Sn3NiBa in I4mm, +2% biaxial strain in the (001) plane
functional: r2SCAN
DOS near EF (about ±0.2 eV): 0.399 states/eV per atom
strain energy Es: 7.530 meV atom⁻¹
average in-plane normal stress (+ tensile, − compressive): 2.135 GPa

SrMgAu2Al2 in P-3m1
functional: HSE06
DOS near EF (about ±0.2 eV): 0.288 states/eV per atom

Cu2Zr2GeSiAs2 in P-4m2
functional: PBEsol
DOS near EF (about ±0.2 eV): 0.164 states/eV per atom
isotropic shear modulus μ (Hill approximation): 82.23 GPa
VRH-averaged elastic modulus E: 205.3 GPa
elastic stiffness c11: 251.8 GPa
elastic stiffness c12: 86.05 GPa
elastic stiffness c13: 91.33 GPa

MoW2Nb3 in P2/m, +2.25% uniaxial strain along [001], other dimensions held
functional: r2SCAN
DOS near EF (about ±0.2 eV): 0.662 states/eV per atom
strain energy Es: 8.687 meV atom⁻¹
σ (uniaxial, tension positive): 6.962 GPa

AlNiPdTi in F-43m
functional: HSE06
DOS near EF (about ±0.2 eV): 0.635 states/eV per atom
⟨vF⟩: 4.145 10⁵ m/s

HfZrIn in I4mm
functional: N12
DOS near EF (about ±0.2 eV): 0.979 states/eV per atom
⟨vF⟩: 3.652 10⁵ m/s

Hf3Ru2Au in P4/mmm, on the lattice of Hf3Ru2Cu
functional: PBEsol
DOS near EF (about ±0.2 eV): 0.480 states/eV per atom

Hf3SiC in Pm-3m
functional: HSE06
DOS near EF (about ±0.2 eV): 0.670 states/eV per atom

Zn4SrBa in Immm
functional: PBEsol
DOS near EF (about ±0.2 eV): 0.758 states/eV per atom
isotropic shear modulus μ (Hill approximation): 13.32 GPa
VRH-averaged elastic modulus E: 35.65 GPa
Poisson's ratio (Hill): 0.338
polycrystalline P-wave velocity: 3.205 km/s
S-wave velocity of the polycrystalline material: 1.586 km/s

Cd4SnSb in P4/mmm, on the lattice of Mg4SnSb
functional: vdW-DF2
DOS near EF (about ±0.2 eV): 0.439 states/eV per atom

AlGaAs2 in R-3m
functional: HSE06
DOS near EF (about ±0.2 eV): 0.413 states/eV per atom
⟨vF⟩: 8.043 10⁵ m/s

Sr4ZnIn in P4/mmm, +1.2% uniaxial strain along [001]
functional: PBEsol
DOS near EF (about ±0.2 eV): 0.774 states/eV per atom
strain energy Es: 0.460 meV atom⁻¹
σ (uniaxial, tension positive): 0.274 GPa